4H-silicon carbide, phosphorus at the carbon position (P_C), 4H, C(k) site, q = +1, free-carrier scattering neglected, directionally averaged | HSE06 (partly with r²SCAN force constants) + T-matrix and Boltzmann transport (remark: the same calculation in r2SCAN missed its lab check on dopants that give free carriers; the defect's scattering is probably a little low) | κ_ph (T = 300 K, n_def = 1 × 10¹⁷ cm⁻³) 471 W/(m K) | lattice thermal conductivity κ_L (300 K, 1e18 defects/cm³) 466 W/(m K) | k_L (300 K, defect conc. 1e19 cm⁻³) 430 W/(m K) | κ_latt(300 K) at a defect concentration of 1×10²⁰ cm⁻³ 309 W/(m K) | lattice part of the thermal conductivity at 300 K with 1 × 10²¹ defects per cm³ 163 W/(m K)
α-alumina [R-3c], fluorine at the oxygen position (F_O), defect charge +1, conc. 1E20 cm-3, w/o free-carrier scattering, directional avg. | r²SCAN + T-matrix and Boltzmann transport (remark: this method missed its lab check on dopants that give free carriers) | phonon thermal conductivity at 300 K with the defect's mass mismatch but unchanged force constants 39.4 W/(m K)